* SiO2 on the polar faces of 4H-SiC, C atom (bonded to 1 C at 1.66 Å and 3 Si at 1.92 to 1.93 Å; bonded to the added C; 5.8 Å into the 4H-SiC from the interface at the C face (000-1) of 4H-SiC) at C on Si's site (charge 0; 6.4 Å into the 4H-SiC from the interface at the C face (000-1) of 4H-SiC) in a stack: HSE06 hybrid DFT (remark: one small model of the interface) ground-state intrinsic atomic orbital (IAO) charge on the carbon atom -0.77 e